Computed values

phosphosilicate glass with one P to eight Si (modelled as Si32P4O74), one Ar atom, at one cell's bottleneck, in a ring of 11 Si, 1 P and 12 O atoms, centred 2.11 Å from the nearest atom of the undisturbed glass, closest contact Ar to O 2.59 Å | r2SCAN+rVV10 (remark: the glass is a bond-switching model) | length of the hop over the barrier: 6.9 Å | largest net move of an atom of the glass in the hop over the barrier: 0.1 Å | barrier of that single hop from its shallower side (at coarser settings): 1.23 eV | barrier of that single hop from its deeper side (at coarser settings): 1.32 eV